First-principles data

| Formula | Case | Theory | Remark | Transition-state energy relative to the separately adsorbed reactants [eV] |
|---|---|---|---|---|
| reaction Si3H8* + F* → SiH3SiH2SiH2* + HF* on Si-terminated tetragonal MoSi2(112) precovered with 14.5 F per nm² | A = 1.24 nm² | optB88-vdW//rev-vdW-DF2 | the same calculation in rev-vdW-DF2 missed its lab check on clean surfaces' barriers; the surface itself rearranges; the layer rearranges into a lower form than its reference; the layer has a lower arrangement that the search missed; the barrier may be far too high, as the path may not begin at the reactant's lowest pose; the layer rearranges into a higher form than its reference, and a lower one may exist; may include a further rebuilding of the surface | 3.37 |
| the reaction Ni(tmeda)Cl2* + Al(N(CH3)2)2* → Ni(tmeda)Cl* + Al(N(CH3)2)2Cl* on Al-terminated Ni2Al3(10-11) | tmeda: tetramethylethylenediamine | optB88-vdW//rev-vdW-DF2 | the same calculation in rev-vdW-DF2 missed its lab check | 0.43 |